* GeMn<sub>2</sub>Rh<sub>3</sub> (space group P-3m1), at 6 gigapascals: r²SCAN bulk modulus 226 GPa
* TeSe (space group Fm-3m): r²SCAN bulk modulus 64 GPa
* CCl<sub>6</sub>Sr<sub>6</sub>Te (space group P4/mmm): WC bulk modulus 35 GPa
* BaH<sub>6</sub>Si (space group Fm-3m): GGA-PBEsol bulk modulus 26 GPa